HSE06 gives Zn7HgSe2Te4S2 [P1] (remark: doubtful: it includes the strain energy of another functional's geometry) an energy of mixing from Zn4SeTe2S and Hg4SeTe2S in the Cm structure of 1.004 meV/atom.